Simulation summary

| Compound | Space group | Case | Functional | Remark | Result |
|---|---|---|---|---|---|
| Al3Y | P6_3/mmc | off-stoichiometric, +0.2 at.% Y | RPBE + transition-state theory with r²SCAN vibrations | the same calculation in r2SCAN missed its lab check on diffusion in compounds; a lower path may exist | Arrhenius activation energy at 300 °C of the net-transport (not tracer) diffusivity of Al (in the basal plane) 2.28 eV; log10 of the net-transport (not tracer) diffusivity of Al in cm²/s at 100 °C (in the basal plane) -33.2; log10 of the net-transport (not tracer) diffusivity of Al in cm²/s at 300 °C (in the basal plane) -22.5; log10 of the net-transport (not tracer) diffusivity of Al in cm²/s at 400 °C (in the basal plane) -19.5 |
| Ni2Al3 | P-3m1 | off-stoichiometric, +0.2 at.% Al | r²SCAN + transition-state theory with r²SCAN vibrations | this method missed its lab check on diffusion in compounds; leaves out a mechanism that could be faster; a lower path may exist | Arrhenius activation energy at 300 °C of the net-transport (not tracer) diffusivity of Al (in the basal plane) 2.68 eV; log10 of the net-transport (not tracer) diffusivity of Al in cm²/s at 100 °C (in the basal plane) -41.7; log10 of the net-transport (not tracer) diffusivity of Al in cm²/s at 300 °C (in the basal plane) -29.0; log10 of the net-transport (not tracer) diffusivity of Al in cm²/s at 400 °C (in the basal plane) -25.5; prefactor of the net-transport (not tracer) diffusivity of Al (in the basal plane) 4e-06 cm²/s; activation volume of the net-transport (not tracer) diffusivity of Al (in the basal plane) 0.55 atomic volumes |
| AuAl | P2_1/m | 0.2 at.% excess Al, monoclinic angle β = 92° | RPBE + transition-state theory with r²SCAN vibrations | the same calculation in r2SCAN missed its lab check on diffusion in compounds; a lower path may exist | Arrhenius activation energy at 300 °C of the net-transport (not tracer) diffusivity of Al (across (100)) 1.78 eV; log10 of the net-transport (not tracer) diffusivity of Al in cm²/s at 100 °C (across (100)) -22.0; log10 of the net-transport (not tracer) diffusivity of Al in cm²/s at 300 °C (across (100)) -15.0; log10 of the net-transport (not tracer) diffusivity of Al in cm²/s at 400 °C (across (100)) -12.7 |
| Al3Sc | Pm-3m | 0.2 at.% excess Sc | RPBE + transition-state theory with r²SCAN vibrations | the same calculation in r2SCAN missed its lab check on diffusion in compounds; a lower path may exist | Arrhenius activation energy at 300 °C of the net-transport (not tracer) diffusivity of Al 1.60 eV; log10 of the net-transport (not tracer) diffusivity of Al in cm²/s at 100 °C -24.1; log10 of the net-transport (not tracer) diffusivity of Al in cm²/s at 300 °C -16.6; log10 of the net-transport (not tracer) diffusivity of Al in cm²/s at 400 °C -14.5 |
| Re2Al | I4/mmm | off-stoichiometric, +0.2 at.% Re | RPBE + transition-state theory with r²SCAN vibrations | the same calculation in r2SCAN missed its lab check on diffusion in compounds; a lower path may exist | Arrhenius activation energy at 300 °C of the net-transport (not tracer) diffusivity of Al (in the basal plane) 4.70 eV; log10 of the net-transport (not tracer) diffusivity of Al in cm²/s at 100 °C (in the basal plane) -66.1; log10 of the net-transport (not tracer) diffusivity of Al in cm²/s at 300 °C (in the basal plane) -44.0; log10 of the net-transport (not tracer) diffusivity of Al in cm²/s at 400 °C (in the basal plane) -37.8 |
| Al5W | P6_322 | off-stoichiometric, +0.2 at.% Al | r²SCAN + transition-state theory with r²SCAN vibrations | this method missed its lab check on diffusion in compounds; a lower path may exist | Arrhenius activation energy at 300 °C of the net-transport (not tracer) diffusivity of Al (along c) 2.57 eV; log10 of the net-transport (not tracer) diffusivity of Al in cm²/s at 100 °C (along c) -35.4; log10 of the net-transport (not tracer) diffusivity of Al in cm²/s at 300 °C (along c) -23.2; log10 of the net-transport (not tracer) diffusivity of Al in cm²/s at 400 °C (along c) -19.9; prefactor of the net-transport (not tracer) diffusivity of Al (along c) 0.2 cm²/s; activation volume of the net-transport (not tracer) diffusivity of Al (along c) 1.00 atomic volumes |
| Al8Mo3 | C2/m | stoichiometric crystal, cell with β = 101° | RPBE + transition-state theory with r²SCAN vibrations | the same calculation in r2SCAN missed its lab check on diffusion in compounds; a lower path may exist | Arrhenius activation energy at 300 °C of the net-transport (not tracer) diffusivity of Al (along b) 2.60 eV; log10 of the net-transport (not tracer) diffusivity of Al in cm²/s at 100 °C (along b) -36.5; log10 of the net-transport (not tracer) diffusivity of Al in cm²/s at 300 °C (along b) -24.3; log10 of the net-transport (not tracer) diffusivity of Al in cm²/s at 400 °C (along b) -20.9 |
| Al4Ca | I4/mmm | ideal stoichiometry | r²SCAN + transition-state theory with r²SCAN vibrations | this method missed its lab check on diffusion in compounds; a lower path may exist | Arrhenius activation energy at 300 °C of the net-transport (not tracer) diffusivity of Al (in the basal plane) 0.81 eV; log10 of the net-transport (not tracer) diffusivity of Al in cm²/s at 100 °C (in the basal plane) -14.6; log10 of the net-transport (not tracer) diffusivity of Al in cm²/s at 300 °C (in the basal plane) -10.8; log10 of the net-transport (not tracer) diffusivity of Al in cm²/s at 400 °C (in the basal plane) -9.7; prefactor of the net-transport (not tracer) diffusivity of Al (in the basal plane) 0.0002 cm²/s; activation volume of the net-transport (not tracer) diffusivity of Al (in the basal plane) 0.12 atomic volumes |
| Os2Al3 | I4/mmm | 0.2 at.% excess Os | RPBE + transition-state theory with r²SCAN vibrations | the same calculation in r2SCAN missed its lab check on diffusion in compounds; uses lower magnetic states in which it wasn't relaxed; a lower path may exist | Arrhenius activation energy at 300 °C of the net-transport (not tracer) diffusivity of Al (along c) 3.61 eV; log10 of the net-transport (not tracer) diffusivity of Al in cm²/s at 100 °C (along c) -49.6; log10 of the net-transport (not tracer) diffusivity of Al in cm²/s at 300 °C (along c) -32.6; log10 of the net-transport (not tracer) diffusivity of Al in cm²/s at 400 °C (along c) -27.9 |
| zirconium trialuminide (Al3Zr) | I4/mmm | D0_23 structure, 0.2 at.% excess Al | PBEsol + transition-state theory with r²SCAN vibrations | the same calculation in r2SCAN missed its lab check on diffusion in compounds; a lower path may exist | Arrhenius activation energy at 300 °C of the net-transport (not tracer) diffusivity of Al (in the basal plane) 2.60 eV; log10 of the net-transport (not tracer) diffusivity of Al in cm²/s at 100 °C (in the basal plane) -36.7; log10 of the net-transport (not tracer) diffusivity of Al in cm²/s at 300 °C (in the basal plane) -24.4; log10 of the net-transport (not tracer) diffusivity of Al in cm²/s at 400 °C (in the basal plane) -21.0 |
| copper dialuminide (CuAl2) | I4/mcm | off-stoichiometric, +0.2 at.% Cu | RPBE + transition-state theory with r²SCAN vibrations | the same calculation in r2SCAN missed its lab check on diffusion in compounds; a lower path may exist | Arrhenius activation energy at 300 °C of the net-transport (not tracer) diffusivity of Al (along c) 1.49 eV; log10 of the net-transport (not tracer) diffusivity of Al in cm²/s at 100 °C (along c) -22.7; log10 of the net-transport (not tracer) diffusivity of Al in cm²/s at 300 °C (along c) -15.7; log10 of the net-transport (not tracer) diffusivity of Al in cm²/s at 400 °C (along c) -13.7 |
| Al5Mo | R-3c | ideal stoichiometry | RPBE + transition-state theory with r²SCAN vibrations | the same calculation in r2SCAN missed its lab check on diffusion in compounds; a lower path may exist | Arrhenius activation energy at 300 °C of the net-transport (not tracer) diffusivity of Al (in the basal plane) 1.24 eV; log10 of the net-transport (not tracer) diffusivity of Al in cm²/s at 100 °C (in the basal plane) -18.4; log10 of the net-transport (not tracer) diffusivity of Al in cm²/s at 300 °C (in the basal plane) -12.6; log10 of the net-transport (not tracer) diffusivity of Al in cm²/s at 400 °C (in the basal plane) -11.0 |
| Cu3Al | Pmmn | stoichiometric composition, lattice parameter a smaller than b | RPBE + transition-state theory with r²SCAN vibrations | the same calculation in r2SCAN missed its lab check on diffusion in compounds; leaves out a mechanism that could be faster; a lower path may exist | Arrhenius activation energy at 300 °C of the net-transport (not tracer) diffusivity of Al (along a) 1.88 eV; log10 of the net-transport (not tracer) diffusivity of Al in cm²/s at 100 °C (along a) -26.8; log10 of the net-transport (not tracer) diffusivity of Al in cm²/s at 300 °C (along a) -18.0; log10 of the net-transport (not tracer) diffusivity of Al in cm²/s at 400 °C (along a) -15.5 |
| tantalum trialuminide (Al3Ta) | I4/mmm | stoichiometric compound, Al3Ti-type (D0_22) structure | RPBE + transition-state theory with r²SCAN vibrations | the same calculation in r2SCAN missed its lab check on diffusion in compounds; a lower path may exist | Arrhenius activation energy at 300 °C of the net-transport (not tracer) diffusivity of Al (along c) 2.56 eV; log10 of the net-transport (not tracer) diffusivity of Al in cm²/s at 100 °C (along c) -35.6; log10 of the net-transport (not tracer) diffusivity of Al in cm²/s at 300 °C (along c) -23.6; log10 of the net-transport (not tracer) diffusivity of Al in cm²/s at 400 °C (along c) -20.2 |
| Al3Ni | Pnma | stoichiometric crystal | r²SCAN + transition-state theory with r²SCAN vibrations | this method missed its lab check on diffusion in compounds; leaves out a mechanism that could be faster; a lower path may exist | Arrhenius activation energy at 300 °C of the net-transport (not tracer) diffusivity of Al (along a) 2.13 eV; log10 of the net-transport (not tracer) diffusivity of Al in cm²/s at 100 °C (along a) -30.0; log10 of the net-transport (not tracer) diffusivity of Al in cm²/s at 300 °C (along a) -19.9; log10 of the net-transport (not tracer) diffusivity of Al in cm²/s at 400 °C (along a) -17.1; prefactor of the net-transport (not tracer) diffusivity of Al (along a) 0.07 cm²/s; activation volume of the net-transport (not tracer) diffusivity of Al (along a) 1.06 atomic volumes |
| OsAl | Pm-3m | off-stoichiometric, +0.2 at.% Al | r²SCAN + transition-state theory with r²SCAN vibrations | this method missed its lab check on diffusion in compounds; uses lower magnetic states in which it wasn't relaxed; a lower path may exist | Arrhenius activation energy at 300 °C of the net-transport (not tracer) diffusivity of Al 3.75 eV; log10 of the net-transport (not tracer) diffusivity of Al in cm²/s at 100 °C -54.7; log10 of the net-transport (not tracer) diffusivity of Al in cm²/s at 300 °C -37.0; log10 of the net-transport (not tracer) diffusivity of Al in cm²/s at 400 °C -32.1; prefactor of the net-transport (not tracer) diffusivity of Al 9e-05 cm²/s; activation volume of the net-transport (not tracer) diffusivity of Al 1.02 atomic volumes |
| Pd2Al3 | P-3m1 | off-stoichiometric, +0.2 at.% Al | r²SCAN + transition-state theory with r²SCAN vibrations | this method missed its lab check on diffusion in compounds; a lower path may exist | Arrhenius activation energy at 300 °C of the net-transport (not tracer) diffusivity of Al (in the basal plane) 1.43 eV; log10 of the net-transport (not tracer) diffusivity of Al in cm²/s at 100 °C (in the basal plane) -21.2; log10 of the net-transport (not tracer) diffusivity of Al in cm²/s at 300 °C (in the basal plane) -14.5; log10 of the net-transport (not tracer) diffusivity of Al in cm²/s at 400 °C (in the basal plane) -12.6; prefactor of the net-transport (not tracer) diffusivity of Al (in the basal plane) 0.01 cm²/s; activation volume of the net-transport (not tracer) diffusivity of Al (in the basal plane) -0.53 atomic volumes |
| Pt2Al3 | P-3m1 | 0.2 at.% excess Al | PBEsol + transition-state theory with r²SCAN vibrations | the same calculation in r2SCAN missed its lab check on diffusion in compounds; a lower path may exist | Arrhenius activation energy at 300 °C of the net-transport (not tracer) diffusivity of Al (in the basal plane) 1.57 eV; log10 of the net-transport (not tracer) diffusivity of Al in cm²/s at 100 °C (in the basal plane) -23.6; log10 of the net-transport (not tracer) diffusivity of Al in cm²/s at 300 °C (in the basal plane) -16.2; log10 of the net-transport (not tracer) diffusivity of Al in cm²/s at 400 °C (in the basal plane) -14.2 |
| Al3Li | Pm-3m | off-stoichiometric, +0.2 at.% Al | RPBE + transition-state theory with r²SCAN vibrations | the same calculation in r2SCAN missed its lab check on diffusion in compounds; a lower path may exist | Arrhenius activation energy at 300 °C of the net-transport (not tracer) diffusivity of Al 1.54 eV; log10 of the net-transport (not tracer) diffusivity of Al in cm²/s at 100 °C -21.9; log10 of the net-transport (not tracer) diffusivity of Al in cm²/s at 300 °C -14.6; log10 of the net-transport (not tracer) diffusivity of Al in cm²/s at 400 °C -12.6 |